First-principles data

Crystal & Symmetry & System & Method & Result \\
\hline
Pd2CaSrO6 & Amm2, orthorhombic & - & SG4 & aggregate shear-wave velocity VS 3.409 km/s; Debye temperature from elastic wave velocities 500.2 K \\
ScYN2 & P-3m1, trigonal & substitutional phosphorus on the nitrogen site (next to 6 Y), 1/24 substitution & r2SCAN & a-axis lattice constant 3.350 Å; c lattice constant 16.43 Å; mean dopant-site bond length (CN = 6) 2.554 Å; relative change in mean atomic volume 2.311 % \\
Al3PdIr2Zr3 & - & thin film exposing the (10-10) face, film thickness ~12 Å, plane indexed on the ordered lattice & r2SCAN & DOS within ~0.2 eV of EF 0.627 states/eV per atom \\
ULiN2(001) & I41/amd, tetragonal & 8.3 Å thick film & r2SCAN & surface energy per unit area 0.93 J m⁻² \\